Simulation summary

r2SCAN on r2SCAN+rVV10 geometries predicts that a C atom (in C7H9; bonded to 3 C) of the adsorbed product of the step Ru(EtCp)2 → Ru(EtCp)* + EtCp* on p(2×2)-O/Ir(111) (0.25 ML, fcc hollow) (coverage = 0.98/nm2) (remark: the product may have lower forms) has an initial-state Bader charge of C (no core hole) of -0.11 e, a Bader charge of C with the core hole (hole charge included) of -1.18 e and a Bader electron gain ΔN of the adsorbate in response to core ionization (overestimates the transferred charge) of 0.95.
LDA on PBEsol geometries gives Co randomly substituted for Al in cubic CoAl (cobalt monoaluminide) (space group Pm-3m) (6% of Al sites or 2.8 defects per 100 total sites, initial magnetic moments parallel) an electronic density of states at the Fermi energy, N(E_F) of 0.58 states/(eV atom).
DD-RSH-CAM gives a Zn_C center in orthorhombic Si2CN4 (silicon carbodiimide nitride) (space group Aea2) (remark: a charge may not be stable; the carriers may be the host's own) a (+3/+2) charge transition level above the VBM of 1.02 eV, a (+3/+2) charge transition level below the CBM of 6.44 eV, a (+2/+1) charge transition level above the VBM of 1.09 eV, a (+2/+1) charge transition level below the CBM of 6.36 eV, a (−2/−4) charge transition level above the VBM of 7.37 eV and a (−2/−4) charge transition level below the CBM of 0.09 eV.
ωB97X-D3(BJ) gives the transition state of the gas-phase protolysis MoBr4 + CH3OH → Mo(CH3O)Br3 + HBr (triplet path) a magnitude of the imaginary vibrational frequency of 708 cm^-1, a Hirshfeld fragment charge (first reactant) of -0.06 e and a net spin population (α − β) on the first reactant moiety of 1.95.
r2SCAN molecular dynamics gives the recoil ejection of Ga from the surface of bare GaP(110) (kick along the outward normal to the Ga atom, which has 3 Ga-P bonds to the surface and lies 0.60 Å below the highest atom, 1.25 nm² cell at 0 K, one trajectory after a recoil of 7.103 eV) an out-of-plane kinetic energy of the gallium atom at 109.97 fs of 1.95 eV, an out-of-plane kinetic energy of the gallium atom at 134.38 fs of 1.43 eV and an out-of-plane kinetic energy of the gallium atom at 159.42 fs of 1.04 eV.
r2SCAN ΔSCF on r2SCAN+rVV10 geometries predicts that a C atom (bonded to H and 2 C; one of 5 alike) of intact adsorbed aniline on bare In0.5Ga0.5As(110) (coverage 0.69 per nm²) (remark: not checked against measurements; the alloy is an ordered stand-in) has a carbon 1s core-level binding-energy shift relative to C bonded to H and 2 C in gaseous aniline, a mean over 5 such atoms of -0.21 eV, an initial-state part of the C 1s shift (relative to C bonded to H and 2 C in gaseous aniline, a mean over 5 such atoms) of 1.52 eV and a final-state (screening) part of the C 1s shift (relative to C bonded to H and 2 C in gaseous aniline, a mean over 5 such atoms) of -1.73 eV.
DD-RSH-CAM gives an Ir_Al center in cubic Ga3AlP4 (space group P-43m) (ordered alloy) (remark: a lower state may be missing; a charge may not be stable) a zero-phonon energy for electron capture at a centre of charge +1 of 1.28 eV, a d_FC (electron capture, initial charge state +1) of 0.23 eV, a mean phonon energy E_ph for capture of an electron by the +1 charge state of 28 meV, a S (Huang–Rhys, lower bound) for e⁻ capture at q = +1 of 8.3, a classical energy barrier to non-radiative electron capture by the defect in charge state +1 of 1.19 eV and a peak emission energy E_em for electron capture at charge +1 (if radiative) of 1.05 eV.
r2SCAN+rVV10 predicts that the etch step (*Ge)GeH2F + HF(g) → *GeH + GeH2F2(g) (HF breaking the last Ge-Ge back bond) on H-terminated Ge(111) (one H per surface Ge atom) (lateral cell size: 1.25 nm²) (remark: its k-points omit Γ, so the gap may be too wide) has an energy of the highest occupied state of the initial slab, referenced to vacuum of -4.82 eV, a lowest unoccupied orbital energy of the initial slab on the absolute vacuum scale of -3.34 eV and a highest occupied energy level of the slab relative to vacuum after the reaction step and removal of any gaseous product of -4.69 eV.
PBEsol ΔSCF on r2SCAN+rVV10 geometries gives an N atom (bonded to 2 C and Hf, and to Cu of the surface; one of 3 alike) of intact adsorbed HfCp(NMe2)3 on bare Cu(111) (coverage 0.67 per nm²) (remark: not checked against measurements) a core-level N 1s binding-energy shift (relative to N bonded to 2 C and Hf in gaseous HfCp(NMe2)3, a mean over 3 such atoms, after adding the adsorbate-free surface's work function) of 0.52 eV.
PBEsol on r2SCAN geometries gives an extra Ca atom in amorphous SiOCN with 11% H (charge +2, Fermi level at mid-gap, mean over cells' lowest sites) (remark: not checked against measurements; the glass is a bond-switching model) a formation energy in the Ca-rich limit (bulk Ca reference) of -1.24 eV and an E_sol (ref. free Ca atom) of -3.34 eV.
r2SCAN+rVV10 + harmonic transition-state theory on rescaled r2SCAN geometries and vibrations gives F migration by the interstitial mechanism in TiC (space group Fm-3m) (at rest F takes a site of C and pushes that atom out, under 1 bar each of HF and H2, as if the solution stayed dilute and no compound formed) (remark: not checked against measurements; one saddle of the network is mostly a move of host atoms, with an assumed prefactor; a lower path may have been missed) a log₁₀ of the permeability Φ (atoms m⁻¹ s⁻¹) at 100 °C of -70.9, a log₁₀ of the permeability Φ (atoms m⁻¹ s⁻¹) at 400 °C of -31.3 and a log₁₀ of the permeability Φ (atoms m⁻¹ s⁻¹) at 800 °C of -12.5.
r2SCAN+rVV10 gives a C atom (bonded to H and 2 C) of intact adsorbed acetylacetone (enol) on fluorinated monoclinic HfO2(001) with 7.6 × 10¹⁴ bridging F atoms/cm² (coverage = 0.95/nm2) (remark: one of several forms of this termination; the surface is metastable, as it has a lower form) a length of the C–H bond of 1.08 Å, a minimum C–C bond length of 1.38 Å, a longest C–C bond length of 1.41 Å and a vertical position with respect to the top non-H surface atom prior to adsorption of 2.7 Å.